When MgPb3Se2Te2 [Cmm2] is calculated with DFT-HSE06, the calculated energy band gap is 1.07 eV.
We ran DFT-HSE06 on CuSiF6 [P-1] (on the lattice of CuGeF6) and found that its calculated energy band gap is 4.71 eV.
When C2H3AgClN [P2_1/m] (at 4.5 GPa) is calculated with HSE06+D3, the calculated energy band gap is 4.22 eV.
When Co8P8Te5Se3 [P1] (-2% biaxial strain in the (001) plane) is calculated with evGW0@r2SCAN, the calculated energy band gap is 1.20 eV.
When NaCrS2 (sodium chromium disulfide) [P-3m1] is calculated with DFT-HSE06, the calculated energy band gap is 2.46 eV.
When C9H5F3MoO3 [P1] (at 8 GPa) is calculated with DD-r2SCANH, the calculated energy band gap is 5.50 eV.
We ran DFT (LDA) on SrAg2Te2 [I4/mmm] and found that its calculated energy band gap is 0.42 eV.
When Ca3Al3Sn2NbO14 [P321] is calculated with DFT-HSE06, the calculated energy band gap is 4.78 eV.
When Al4CO4 [Cmc21] (-1% biaxial strain in the (001) plane) is calculated with DFT-PBEsol, the calculated energy band gap is 3.77 eV.
When Pb2CdSnTe4 [R3m] (at 0.5 GPa) is calculated with SCAN, the calculated energy band gap is 0.20 eV.
We ran PBE0 on NbSI2 [C2] (on the lattice of NbSBr2) and found that its calculated energy band gap is 2.12 eV.
When Nb4Mo3Ru2 [P-3m1] is calculated with DFT-PBEsol, the calculated energy band gap is 0.00 eV.